Calculated properties

## MoNi4 in I4/m, tetragonal, (100) surface, film thickness 8.5 Å
DFT (r2SCAN) results
E_surf: 3.07 J m⁻²

## LaZr2Ga2 in I4/mmm, tetragonal, (100) surface, film thickness 6.4 Å
DFT (PBEsol) results
E_surf: 1.57 J m⁻²

## V4ZnGeC2 in P-6m2, hexagonal, (11-20) surface, film thickness 7.3 Å
r2SCAN+rVV10 results
E_surf: 2.88 J m⁻²

## W4Mo3 in C2/m, (110) surface, 8.6 Å film
HSEsol results
remark: doubtful: it includes the strain energy of another functional's geometry
E_surf: 4.09 J m⁻²

## IrPdSi2 in P21/m, (110) surface, 8.8 Å film
OFR2 results
remark: doubtful: it includes the strain energy of another functional's geometry
E_surf: 2.01 J m⁻²

## Sc6Au5Ga in Cmmm, (010) surface, 21.4 Å film
HISS results
remark: doubtful: it includes the strain energy of another functional's geometry
E_surf: 1.24 J m⁻²

## HfZr2 in P6/mmm, hexagonal, (10-11) surface, film thickness 10.0 Å
hybrid DFT (HSE06) results
remark: doubtful: it includes the strain energy of another functional's geometry
E_surf: 2.00 J m⁻²

## W2IrPt in P4/mmm, tetragonal, (110) surface, film thickness 3.9 Å
HSE12s results
remark: doubtful: it includes the strain energy of another functional's geometry
E_surf: 3.13 J m⁻²

## NiBi4 in P4/nbm, tetragonal, (100) surface, film thickness 9.7 Å
DFT (PBEsol) results
E_surf: 0.48 J m⁻²

## CaZnAsH in R-3m, (11-20) surface, 10.2 Å film
r2SCAN+SOC results
remark: doubtful: it includes the strain energy of another functional's geometry
E_surf: 0.73 J m⁻²

## YRhAl4Ge2 in R-3m, (11-20) surface, 6.1 Å film
DFT (PBEsol) results
E_surf: 1.39 J m⁻²

## TiIrCoGe in I-4m2, (100) surface, 7.7 Å film
SevenNet-l3i5 (machine-learned potential) results
E_surf: 1.57 J m⁻²

## Hf2BN in Cmcm, orthorhombic, (100) surface, film thickness 8.3 Å
mBEEF results
remark: doubtful: it includes the strain energy of another functional's geometry
E_surf: 2.64 J m⁻²

## Ta2Nb5Co6 in R-3m, rhombohedral, (10-11) surface, film thickness 8.4 Å
DFT (r2SCAN) results
E_surf: 3.06 J m⁻²

## PdAgZn2 in Fm-3m, cubic, (110) surface, film thickness 6.5 Å
rev-vdW-DF2 results
remark: doubtful: it includes the strain energy of another functional's geometry
E_surf: 1.15 J m⁻²

## SrZn2Ge2 in P4/nmm, tetragonal, (100) surface, film thickness 4.3 Å
rev-vdW-DF2 results
remark: doubtful: it includes the strain energy of another functional's geometry
E_surf: 0.84 J m⁻²

## Ca2Cu2Ga in C2/c, monoclinic, (010) surface, film thickness 8.3 Å
DFT (r2SCAN) results
E_surf: 0.92 J m⁻²

## NbW4Mo in Cmm2, orthorhombic, (100) surface, film thickness 9.5 Å
r2SCAN+SOC results
remark: doubtful: it includes the strain energy of another functional's geometry
E_surf: 3.90 J m⁻²

## SrRu2O6 in P-31m, (10-11) surface, 6.8 Å film
HSEsol results
remark: doubtful: it includes the strain energy of another functional's geometry
E_surf: 0.36 J m⁻²

## SrInAlGe2 in P3m1, trigonal, (11-20) surface, film thickness 4.4 Å
DFT-LDA results
remark: doubtful: it includes the strain energy of another functional's geometry
E_surf: 0.78 J m⁻²

## RbKN4 in C2/m, monoclinic, (010) surface, film thickness 4.4 Å
DFT-LDA results
remark: doubtful: it includes the strain energy of another functional's geometry
E_surf: 0.38 J m⁻²

## CuNi3Sn2Sb in Cm, (010) surface, 6.0 Å film
BEEF-vdW results
remark: doubtful: it includes the strain energy of another functional's geometry
E_surf: 1.12 J m⁻²

## ScNbO4 (scandium niobate) in C2/m, monoclinic, (110) surface, film thickness 7.4 Å
r2SCAN+rVV10 results
E_surf: 0.88 J m⁻²

## RhPtNi2 in I-4m2, (100) surface, 5.5 Å film
MACE-MPA-0 (machine-learned potential) results
E_surf: 2.04 J m⁻²